the study of a defect (r²SCAN, against HSE06's band edges) gives interstitial Br in FeGeSi30 (P1) a defect's formation energy in mid-gap, under the growth that favours it of 2.34 eV and an interstitial's formation energy in mid-gap, from its element of 1.19 eV.

the study of a defect (r²SCAN+rVV10, against HSE06's band edges) gives interstitial H in Ga4SbAs3 (P-43m) a defect's formation energy in mid-gap, under the growth that favours it of 1.92 eV.

the study of a defect (r²SCAN+rVV10, against HSE06's band edges, with one trapped carrier's self-interaction removed) predicts that a C atom occupying an O lattice site in RuO4 (P-43n) has a defect's formation energy in mid-gap, under the growth that favours it of 2.18 eV.

the study of a defect (r²SCAN, against HSE06's band edges, with one trapped carrier's self-interaction removed) gives Mg on Al's site in Ga3AlN4 (Pm) a defect's formation energy in mid-gap, under the growth that favours it of 0.75 eV.

the study of a defect (r²SCAN, against HSE06's band edges) predicts that interstitial Cl in PbZrO3 (Pbam) has a defect's formation energy in mid-gap, under the growth that favours it of 3.37 eV and an interstitial's formation energy in mid-gap, from its element of 1.71 eV.

the study of a defect (r²SCAN, against HSE06's band edges) predicts that interstitial N in wurtz-stannite MgCu2SiS4 has a defect's formation energy in mid-gap, under the growth that favours it of 3.11 eV and an interstitial's formation energy in mid-gap, from its element of 1.52 eV.

the study of a defect (r²SCAN+rVV10, against HSE06's band edges) gives interstitial H in Hg2Cd2ZnSe5 (I-4m2) a defect's formation energy in mid-gap, under the growth that favours it of 0.98 eV.

the study of a defect (r²SCAN+rVV10, against HSE06's band edges) gives In on Mg's site in MgTe (F-43m) a defect's formation energy in mid-gap, under the growth that favours it of 0.35 eV.

the study of a defect (r²SCAN, against HSE06's band edges, with one trapped carrier's self-interaction removed) predicts that interstitial P in α-Mg2C3 has a defect's formation energy in mid-gap, under the growth that favours it of 5.73 eV and an interstitial's formation energy in mid-gap, from its element of 3.67 eV.

the study of a defect (r²SCAN+rVV10, against HSE06's band edges) predicts that a P atom occupying an O lattice site in α-PtO2 (P-3m1) has a defect's formation energy in mid-gap, under the growth that favours it of 7.70 eV.

the study of a defect (r²SCAN, against HSE06's band edges) predicts that substitutional Ni in γ-orthorhombic B has a defect's formation energy in mid-gap, under the growth that favours it of 1.79 eV.

the study of a defect (r²SCAN, against HSE06's band edges, with one trapped carrier's self-interaction removed) predicts that interstitial P in TiGa4O8 (C2/m) has a defect's formation energy in mid-gap, under the growth that favours it of -1.38 eV and an interstitial's formation energy in mid-gap, from its element of -2.03 eV.

the study of a defect (r²SCAN+rVV10, against HSE06's band edges) gives a Zn atom occupying an In lattice site in Ga4InSb5 (R3m) a defect's formation energy in mid-gap, under the growth that favours it of -0.23 eV.

the study of a defect (r²SCAN, against HSE06's band edges) predicts that interstitial C in GaAl7O12 (R-3) has a defect's formation energy in mid-gap, under the growth that favours it of 8.44 eV and an interstitial's formation energy in mid-gap, from its element of 8.44 eV.

the study of a defect (r²SCAN, against HSE06's band edges, with one trapped carrier's self-interaction removed) predicts that interstitial Zn in AlGa3O6 (P-1) has a defect's formation energy in mid-gap, under the growth that favours it of 2.02 eV and an interstitial's formation energy in mid-gap, from its element of 1.64 eV.

the study of a defect (r²SCAN, against HSE06's band edges) predicts that interstitial Cu in Sr2Hf3O8 (C2/m) has a defect's formation energy in mid-gap, under the growth that favours it of 1.51 eV and a mid-gap cost of interstitial Cu from its element of 1.51 eV.

the study of a defect (r²SCAN+rVV10, against HSE06's band edges) gives a Sb self-interstitial in GaIn3Sb4 (I-42m) a defect's formation energy in mid-gap, under the growth that favours it of 2.56 eV and an interstitial's formation energy in mid-gap, from its element of 2.56 eV.

the study of a defect (r²SCAN, against HSE06's band edges) gives Ir on Cu's site in Cu2ZnGeTeS3 (Cm) a defect's formation energy in mid-gap, under the growth that favours it of 3.22 eV.

the study of a defect (r²SCAN, against HSE06's band edges) gives interstitial Al in 3C-SiC (F-43m) a defect's formation energy in mid-gap, under the growth that favours it of 4.38 eV and an interstitial's formation energy in mid-gap, from its element of 4.38 eV.

the study of a defect (r²SCAN, against HSE06's band edges) gives interstitial Na in ZrOSe (P213) a defect's formation energy in mid-gap, under the growth that favours it of 4.22 eV and a mid-gap cost of interstitial Na from its element of 2.49 eV.

the study of a defect (r²SCAN+rVV10, against HSE06's band edges) gives an Ag atom occupying a Ge lattice site in β-GeS2 (P21/c) a defect's formation energy in mid-gap, under the growth that favours it of 1.67 eV.

the study of a defect (r²SCAN, against HSE06's band edges) predicts that interstitial Na in Ca2SrO3 (P-3m1) has a defect's formation energy in mid-gap, under the growth that favours it of 2.19 eV and an interstitial's formation energy in mid-gap, from its element of 2.19 eV.

the study of a defect (r²SCAN, against HSE06's band edges) predicts that interstitial C in TaZn2N3 (Cmc21) has a defect's formation energy in mid-gap, under the growth that favours it of 3.70 eV and an interstitial's formation energy in mid-gap, from its element of 3.70 eV.

the study of a defect (r²SCAN, against HSE06's band edges) gives a N atom occupying an O lattice site in Y2Ba2O5 (C2/m) a defect's formation energy in mid-gap, under the growth that favours it of 1.61 eV.